Simulation summary

- OH-covered bixbyite In₂O₃(111), bridging OH site density 3.4 per nm², reaction OH* + AcOH → OAc* + H2O (surface group's replacement), slab model with a 1.78 nm² lateral cell: rev-vdW-DF2//r2SCAN+rVV10 (remark: not checked against measurements) reaction energy ΔE, separated reactants → separated products, at the most favorable site found -0.75 eV
- wurtzite AlN (space group #186), Tc_{Al} center, charge +1, spin 1/2, about Cs symmetry, nucleus: Al with 4 N at 1.86 to 1.92 Å, 3.14 Å from the atom with the most spin, mean of 2 alike: DD-PBE0 on HSE06 geometries ²⁷Al quadrupolar coupling constant 5.34 MHz, spin density integrated over the atom's Voronoi cell 0.004 electrons
- Ru (space group P63/mmc), randomly placed Nb atoms on Ru sites, 3.1 per 100 lattice sites: PBEsol density 12.5 g/cm3, (V − V_perfect)/V_perfect at equal number of lattice sites (uncertainty ≥ 0.5 pp) 1.0 %
- pristine Ir(111), surface Ir atom (bonded to 9 Ir, and to Cl and Mo of the adsorbate; 0.1 Å above the adsorbate-free surface's top heavy atom) beside the adsorbed product of the step MoCl4* → MoCl3* + Cl* (earlier: MoCl5 dissociates at its bond to Cl), θ = 0.98 nm⁻²: r2SCAN on r2SCAN+rVV10 geometries (remark: the product may have lower forms) Bader atomic charge q(Ir) in the electronic ground state 0.06 e, Ir Bader charge (core-hole state, incl. hole charge) -0.10 e
- H₂* + F* → HF* + H* step on Al/Rh-terminated RhAl(110) bearing a F precoverage of 9.9 atoms per nm², slab area 1.01 × 10⁻¹⁴ cm² per cell: RPBE//rev-vdW-DF2 (remark: the surface itself rearranges; it may split as it lands; the layer rearranges into a lower form than its reference; the layer has a lower arrangement that the search missed; the barrier may be too high, as the path starts above the reactants' lowest state; the search may have missed a lower arrangement of the layer; may include a further rebuilding of the surface; only an estimate, as no saddle converged) activation energy relative to the separately adsorbed reactants 0.91 eV
- loss of one H atom from adsorbed CH₂OH to the Rh(100) surface, leaving CHOH* and H*: harmonic transition-state theory on RPBE//rev-vdW-DF2 log10 of the rate constant of the forward reaction in s⁻¹ at 200 °C 11.9, log10 of the rate constant of the forward reaction in s⁻¹ at 300 °C 12.1, log10 of the rate constant of the forward reaction in s⁻¹ at 400 °C 12.3, log₁₀(k_−1/s⁻¹), reverse step, per site with θ = 1 for each reacting adsorbate, T = 300 °C 7.6
- gaseous PtH(acac)2(CH3), acac: acetylacetonate: ωB97X-D3(BJ) permanent electric dipole moment (μ) 2.56 D
- amorphous multicomponent oxide with In, Ga and Zn cations in a mole ratio of 1:4:1, O atom (bonded to 2 Ga and 1 Zn; 3.46 Å from the defect) at interstitial H (charge +1; as a hydroxyl; nearest metals Ga at 2.4 Å, Ga at 2.4 Å, Ga at 2.8 Å, Zn at 3.0 Å and Ga at 3.1 Å): HSE06 on r2SCAN geometries (remark: such values missed their lab check; a learned potential made the glass; the sign means little, as η is near 1) oxygen-17 quadrupolar coupling C_Q 4.37 MHz